Computed values

* α-cristobalite SiO2(101) with 4.9 single silanols per nm², Co atom (in C2CoNO3; bonded to N and 2 C, and to O of the surface) of the adsorbed product of the step Co(CO)3(NO) → Co(CO)2(NO)* + CO, coverage 0.61 per nm²: PBEsol ΔSCF on r2SCAN+rVV10 geometries (remark: its lab check passed, but had no case like this; its calibration, in a metal, may not carry over; the product may have lower forms; less sure for a transition metal in a compound) Co 2p3/2 binding energy (referenced to the vacuum level of the adsorbate-free surface, calibrated to one measured line) 786.27 eV
* pristine cobalt (0001) substrate, surface Co atom (bonded to 9 Co, and to S of the adsorbate; 0.1 Å above the adsorbate-free surface's top heavy atom; one of 3 alike) beside reacted SF4 (split into F2S (on Co) and 2 × F (on Co)), adsorbed at an areal density of 1.19/nm²: RPBE ΔSCF on r2SCAN+rVV10 geometries (remark: its lab check passed, but had no case like this; its calibration, in a metal, may not carry over; other products may be lower; about the mean of a spin-split line) E$_{B}$(Co 2p3/2) (E$_{F}$ = 0, calibrated to one experimental line) 778.35 eV
* bare Pt(111), Co atom (in C12H9Co2O6; bonded to 4 C; one of 2 alike) of reacted dicobalt hexacarbonyl tert-butylacetylene (split into C12H9Co2O6 (on Pt) and H (on Pt)), coverage 0.94 per nm²: r2SCAN ΔSCF on r2SCAN+rVV10 geometries (remark: its lab check passed, but had no case like this; its calibration, in a metal, may not carry over; other products may be lower; less sure for a transition metal in a compound) E$_{B}$(Co 2p3/2) (E$_{F}$ = 0, calibrated to one experimental line) 779.10 eV